formula	case	functional	remark	final-state (screening) contribution to the Si 2p binding energy shift relative to the same atom in the defect-free structure [eV]
SiO2/4H-SiC(11-20)	Si atom (bonded to 2 O at 1.76 to 1.79 Å, 1 C at 1.81 Å and 1 Si at 2.31 Å; 2.6 Å from the defect's centre; 0.8 Å into the amorphous SiO2 from the interface) at Si on C's site (charge +2; 0.3 Å into the 4H-SiC from the interface) in a stack	PBEsol ΔSCF on HSE06 geometries	atoms' shifts narrowly missed their lab check; one small model of the interface; includes a wider rearrangement of the stack; atoms move off their sites; the frozen core made Si's shifts 12% too large in test molecules	0.03